{"formula": "Zn16Al13", "sg": "I-43m", "xc": "DFT (r2SCAN)", "interband imaginary permittivity ε″ at 0.5 eV": 308, "interband imaginary permittivity ε″ at 0.75 eV": 190, "interband imaginary permittivity ε″ at 1 eV": 111, "interband imaginary permittivity ε″ at 1.25 eV": 75, "interband imaginary permittivity ε″ at 1.5 eV": 56, "interband imaginary permittivity ε″ at 2 eV": 27}
{"formula": "Mg3PtZn", "sg": "Pmmn", "xc": "DFT (r2SCAN)", "interband imaginary permittivity ε″ at 0.5 eV": 71, "interband imaginary permittivity ε″ at 0.75 eV": 35, "interband imaginary permittivity ε″ at 1 eV": 33, "interband imaginary permittivity ε″ at 1.25 eV": 26, "interband imaginary permittivity ε″ at 1.5 eV": 23, "interband imaginary permittivity ε″ at 2 eV": 13}
{"formula": "Y2Ir4AlGe3", "sg": "P-4m2", "xc": "DFT (r2SCAN)", "interband imaginary permittivity ε″ at 0.5 eV": 45, "interband imaginary permittivity ε″ at 0.75 eV": 40, "interband imaginary permittivity ε″ at 1 eV": 36, "interband imaginary permittivity ε″ at 1.25 eV": 18, "interband imaginary permittivity ε″ at 1.5 eV": 20, "interband imaginary permittivity ε″ at 2 eV": 15}
{"formula": "ScNi4P3", "sg": "P4/mmm", "xc": "DFT (r2SCAN)", "interband imaginary permittivity ε″ at 0.5 eV": 31, "interband imaginary permittivity ε″ at 0.75 eV": 20, "interband imaginary permittivity ε″ at 1 eV": 18, "interband imaginary permittivity ε″ at 1.25 eV": 15, "interband imaginary permittivity ε″ at 1.5 eV": 15, "interband imaginary permittivity ε″ at 2 eV": 13}
{"formula": "Zn3In4", "sg": "P6/mmm", "xc": "DFT (r2SCAN)", "interband imaginary permittivity ε″ at 3 eV": 5.7, "interband imaginary permittivity ε″ at 5 eV": 1.1}
{"formula": "Sr2Pt4Si3Sb", "sg": "P-4m2", "xc": "DFT (r2SCAN)", "interband imaginary permittivity ε″ at 0.5 eV": 40, "interband imaginary permittivity ε″ at 0.75 eV": 34, "interband imaginary permittivity ε″ at 1 eV": 32, "interband imaginary permittivity ε″ at 1.25 eV": 31, "interband imaginary permittivity ε″ at 1.5 eV": 22, "interband imaginary permittivity ε″ at 2 eV": 14}
{"formula": "Ba2Pd2Cu", "sg": "Immm", "xc": "DFT (r2SCAN)", "interband imaginary permittivity ε″ at 3 eV": 11, "interband imaginary permittivity ε″ at 5 eV": 5.0}
{"formula": "PdZr2S4", "sg": "Fd-3m", "xc": "DFT (r2SCAN)", "interband imaginary permittivity ε″ at 0.5 eV": 15, "interband imaginary permittivity ε″ at 0.75 eV": 8.7, "interband imaginary permittivity ε″ at 1 eV": 9.3, "interband imaginary permittivity ε″ at 1.25 eV": 17, "interband imaginary permittivity ε″ at 1.5 eV": 15, "interband imaginary permittivity ε″ at 2 eV": 14}